Calculated properties

OV⁰ in 3C-SiC at (+1.5, +1.5, 0)% strain
functional: r²SCAN
Stark dipole moment along z: -1.66 D

NV⁻ center in diamond with Ge at both the cap and back sites under (+2, +1.2, +2)% strain
functional: ΔSCF r²SCAN with Berry-phase dipoles
Stark dipole moment along z: 1.76 D